DFT results

amorphous form of InGaZnO4, O atom (bonded to 3 In and 1 Ga; 3.65 Å from the defect) at an O vacancy holding one H (charge +1; as H on metal; the missing O was bonded to 2 In and 2 Zn; nearest metals In at 2.0 Å, Zn at 2.2 Å, Zn at 2.2 Å, In at 2.6 Å and Zn at 3.2 Å)
functional: DFT-r2SCAN
remark: not checked against measurements; a learned potential made the glass; without the cell's charged background, about 0.2 eV higher per unit of positive charge; with the core hole its sign may differ
initial-state O 1s core-level binding energy shift relative to the O average in the defect-free film: 0.40 eV
ΔEB(O 1s, initial state) with respect to the same site in the defect-free cell: 0.04 eV